Within r2SCAN+rVV10 on r2SCAN geometries, one impact of a neutral 5 eV O atom on free monolayer of h-BN (incident along the normal, on a line that passes 0.71 Å from B at the top and 0.73 Å from N at the top, slab at 0 K, at the moment of the greatest force on the projectile) (remark: not checked against measurements; one trajectory, not a mean) is found to have a potential energy relative to the slab at rest and the projectile at infinity of 1.81 eV.

Within PBEsol on r2SCAN geometries, one impact of a neutral 50 eV Ar atom on chlorine-terminated Si₀.₅Ge₀.₅ (100) in the 2×1 reconstruction with singly capped dimer atoms (incident along the normal, aimed at a point 0.1 Å from the highest Si atom, on a line that passes 0.64 Å from Cl 1.9 Å above the top and 0.10 Å from Si at the top, slab at 0 K, at the moment of the greatest force on the projectile) (remark: not checked against measurements; one trajectory, not a mean) is found to have a potential energy relative to the slab at rest and the projectile at infinity of 19.59 eV.

One impact of a neutral 35 eV Ar atom on bare non-crystalline InGaZnO₄ (incident along the normal, aimed at a point 0.1 Å from the middle of the widest gap between the top atoms, on a line that passes 1.13 Å from O 1.8 Å below the top and 1.83 Å from Zn 2.4 Å below the top, slab at 0 K, at the moment of the greatest force on the projectile) was studied in r2SCAN+rVV10 on r2SCAN geometries (remark: not checked against measurements; one trajectory, not a mean; a learned potential made the glass), where its potential energy relative to the slab at rest and the projectile at infinity equals 18.71 eV.

Within r2SCAN+rVV10 on r2SCAN geometries, one impact of a neutral 25 eV Ar atom on Si(111)-H (one H per top Si atom) with F substituted for H at 5.2 nm⁻² (incident along the normal, aimed at a point 0.1 Å from the highest Si atom, on a line that passes 0.10 Å from H 1.5 Å above the top and 0.10 Å from Si at the top, slab at 0 K, at the moment of the greatest force on the projectile) (remark: not checked against measurements; one trajectory, not a mean) is found to have a potential energy relative to the slab at rest and the projectile at infinity of 7.32 eV.

Within r2SCAN+rVV10 on r2SCAN geometries, one impact of a neutral 25 eV Ne atom on a-SiO₂ surface model carrying 1.4 free OH per square nanometre (incident along the normal, on a line that passes 0.34 Å from O 0.6 Å below the top and 1.46 Å from Si 1.2 Å below the top, slab at 0 K, at the moment of the greatest force on the projectile) (remark: not checked against measurements; one trajectory, not a mean; a learned potential made the glass) is found to have a potential energy relative to the slab at rest and the projectile at infinity of 11.49 eV.

Within RPBE on r2SCAN geometries, one impact of a neutral 5 eV O atom on reconstructed clean β-Si₃N₄(0001) (incident along the normal, on a line that passes 1.78 Å from N 0.8 Å below the top and 0.46 Å from Si 1.9 Å below the top, slab at 0 K, at the moment of the greatest force on the projectile) (remark: not checked against measurements; one trajectory, not a mean) is found to have a potential energy relative to the slab at rest and the projectile at infinity of 3.89 eV.

One impact of a neutral 75 eV Ar atom on bare Ru(0001) (incident along the normal, aimed at a point 0.1 Å from the highest Ru atom, on a line that passes 0.10 Å from Ru at the top and 1.48 Å from Ru 2.0 Å below the top, slab at 0 K, at the moment of the greatest force on the projectile) was studied in r2SCAN+rVV10 on r2SCAN geometries (remark: not checked against measurements; one trajectory, not a mean), where its potential energy relative to the slab at rest and the projectile at infinity equals 55.07 eV.

Within PBEsol on r2SCAN geometries, one impact of a neutral 25 eV Ar atom on fluorinated monoclinic HfO2(-111), with 18.3 F per nm², after adding 3.1 HF per nm² (incident along the normal, on a line that passes 1.60 Å from F 2.5 Å below the top and 0.76 Å from F 3.6 Å below the top, slab at 0 K, at the moment of the greatest force on the projectile) (remark: not checked against measurements; one trajectory, not a mean) is found to have a potential energy relative to the slab at rest and the projectile at infinity of 8.55 eV.